Calculated properties

## LiIr₃(031) (Imm2)
DFT-r2SCAN results
surface formation energy: 2.49 J/m^2

## LaRu₃B₂(101̄0) (P6/mmm)
DFT-r2SCAN results
surface formation energy: 1.97 J/m^2

## Sc2Fe3Si (P63/mmc), (11-20) surface
DFT-r2SCAN results
surface formation energy: 2.12 J/m^2

## NbV2 (Fd-3m), (311) surface
DFT-r2SCAN results
surface formation energy: 2.70 J/m^2

## Sr₂GaRuO₆(021) (C2/m)
DFT-r2SCAN results
surface formation energy: 1.30 J/m^2

## Pr₂Ir₃Al(101̄2) (P6₃/mmc)
DFT-PBEsol results
surface formation energy: 1.65 J/m^2

## Ni₇Ge₄(001) (Imm2), nonmagnetic calculation
DFT-r2SCAN results
surface formation energy: 1.59 J/m^2

## CoNiSi₄(112̄0) (R3̄m), nonmagnetic calculation
DFT-r2SCAN results
surface formation energy: 1.74 J/m^2